Calculated properties

TASK predicts that an O vacancy near the interface of Al2O3 on GaN(0001) (4.7 Å into the amorphous Al2O3 from interface 2, the N face, (000-1), of GaN against Al2O3, at a site bonded to 3 Al) (remark: one site in one model; the same calculation in HSE06 missed its lab check) has a (+1/0) charge transition level above the VBM of GaN of 2.62 eV.